First-principles data

Q: What does PBEsol give for brownmillerite-type In2O5Sr2 (+1.2% equibiaxial strain in (100))?
A: The lowest optical phonon at the zone centre (negative if imaginary) is 73.89 cm⁻¹.

Task: estimate the rVV10 result for monoclinic Cl2O2Sn2Zn (C2/m).
Answer: lowest optical phonon at the zone centre (negative if imaginary) 69.70 cm⁻¹

Q: What does PBEsol give for Au3Sn4 (C2/m)?
A: The lowest optical phonon at the zone centre (negative if imaginary) is 29.82 cm⁻¹.

Task: estimate the rVV10 result for trigonal Pt2Se3Te (P3m1).
Answer: lowest optical phonon at the zone centre (negative if imaginary) 33.45 cm⁻¹

Q: What does HSE06 give for ZrPd2Au (I4/mmm) (at 10 GPa)?
A: The lowest optical phonon at the zone centre (negative if imaginary) is 135.6 cm⁻¹.

Q: What does r²SCAN give for rhombohedral Na3CrH6 (sodium chromium hydride) (R-3) (remark: doubtful)?
A: The lowest optical phonon at the zone centre (negative if imaginary) is 80.94 cm⁻¹.

Q: What does PBEsol give for rhombohedral intermetallic Pd2CuSn4 (R-3m) (-0.8% equibiaxial strain in (10-10))?
A: The lowest optical phonon at the zone centre (negative if imaginary) is 52.72 cm⁻¹.

Task: estimate the r²SCAN result for ZrTiGe2O8 (C222).
Answer: lowest optical phonon at the zone centre (negative if imaginary) 119.3 cm⁻¹, mean lattice thermal conductivity at 300 K 10.60 W/(m K) and mean lattice thermal conductivity at 300 K with a single isotope of each element 10.70 W/(m K)

Q: What does PBEsol give for tetragonal SnHg4Se5 (tin mercury selenide) (I-4) (at the lattice parameters of SnCd4Se5)?
A: The lowest optical phonon at the zone centre (negative if imaginary) is 15.19 cm⁻¹.

Task: estimate the PET-OMat-S+D3(BJ) (machine-learned potential) result for AuGaTe2 (P1) (+1% biaxial strain in the (001) plane, other dimensions held).
Answer: lowest optical phonon at the zone centre (negative if imaginary) 26.85 cm⁻¹

Task: estimate the PBEsol result for trigonal Al6As4PSb (P3m1).
Answer: lowest optical phonon at the zone centre (negative if imaginary) 37.99 cm⁻¹

Task: estimate the HSE06 result for ScYPtGa (Amm2).
Answer: lowest optical phonon at the zone centre (negative if imaginary) 92.71 cm⁻¹

Task: estimate the HSE06 result for Mg3BN3 (P4/mmm) (-1.5% biaxial strain in the (001) plane).
Answer: lowest optical phonon at the zone centre (negative if imaginary) 151.3 cm⁻¹

Q: What does r²SCAN give for rhombohedral PbMoF6 (lead molybdenum fluoride) (R-3) (remark: doubtful: it relaxed to a cell whose proportions differ from the given one's by over 8%)?
A: The lowest optical phonon at the zone centre (negative if imaginary) is 70.69 cm⁻¹.

Task: estimate the EAM (force field) result for TaPd (P4/nmm) (+1.5% biaxial strain in the (001) plane).
Answer: lowest optical phonon at the zone centre (negative if imaginary) 114.3 cm⁻¹

Q: What does PBEsol give for trigonal Hg5MgS3Se3 (P3m1)?
A: The lowest optical phonon at the zone centre (negative if imaginary) is 16.62 cm⁻¹.